Calculated properties

Within DFT-r2SCAN, ThW₂ [Fd-3m, cubic] is found to have a shear modulus of 52 GPa and a Young's modulus of 142 GPa.
Within DFT-HSE06, Fe₂O₃₅Sr₁₅Ti₈ [C2/c, monoclinic] is found to have a calculated band gap of 2.24 eV.
Bi₇ILa₇O₃₂Pm [P1, triclinic] was studied in DFT-HSE06 (remark: 4f levels left out), where its calculated band gap equals 2.18 eV.
Within DFT-HSE06, CsBiTe2 [R-3m] is found to have a calculated band gap of 1.59 eV.
Li on Be's site in CsRbBeSiTe4 [C2] was studied in derived from HSE06, and from the study of a defect (r2SCAN+rVV10, against HSE06's band edges, with one trapped carrier's self-interaction removed), where its distance of the dopant's acceptor level from the nearer band edge equals 0.51 eV.
Hf₂N₃Rb [I4/mmm, tetragonal] was studied in DFT-r2SCAN, where its density equals 8.60 g/cm³ and its cohesive energy equals 6.18 eV/atom.
Within r2SCAN+rVV10, NaSbTe₂ [C2/c, monoclinic] is found to have a volume of 32.3 Å³/atom.
the Al₅GeNi₂(010) surface [P2₁/m, monoclinic] (ISPIN = 1) was studied in DFT-r2SCAN, where its work function equals 4.27 eV.
Within DFT-r2SCAN, TbFeSi [P4/nmm] is found to have a volume of 18.2 Å³/atom.
Ag₂O [Ibam, orthorhombic] was studied in DFT-r2SCAN, where its net magnetic moment equals 0.00 μB/atom.
The (21-34) surface of La3InO6 [R-3] was studied in DFT-r2SCAN, where its ionization energy equals 4.32 eV.
Within DFT-r2SCAN, Ba₂BiO₆Ta [C2/m, monoclinic] is found to have a density of 8.01 g/cm³, an energy above competing phases of 10 meV/atom and a cohesive energy of 5.91 eV/atom.
Within band alignment (HSE06, as a correction to r2SCAN), the AlO₃Y(010) surface [Pbcm, orthorhombic] (against: GaAs) (remark: about 0.7 eV more on a face of like energy) is found to have a barrier for electrons from GaAs by HSE06 of 3.09 eV.
Within DFT-r2SCAN, the InLiO₄Si olivine(101) surface is found to have a surface energy of 1.08 J/m2.
Within RPBE, the AsGeHf₂IrLu(001) surface [Pmmn, orthorhombic] is found to have an adsorption energy of CO by RPBE of -0.34 eV.
BaCaF₁₀Y₂ [I4/mmm, tetragonal] was studied in r2SCAN+rVV10, where its formation energy equals -4.43 eV/atom.